Calculated properties

Ta₂NbN₃ (tantalum niobium nitride) [P6̄2m] was studied in PBE, where its D(E) averaged from about 0.2 eV below to about 0.2 eV above EF equals 0.129 states/eV per atom, its Drude plasma energy ħω_p averaged over directions equals 3.130 eV, its in-plane Drude plasma frequency equals 3.129 eV, its Drude plasma energy ħω_p along the c axis equals 3.130 eV, its (ρλ)_avg over directions equals 33.54 10⁻¹⁶ Ω m² and its resistivity–mean free path product in the basal plane equals 33.28 10⁻¹⁶ Ω m².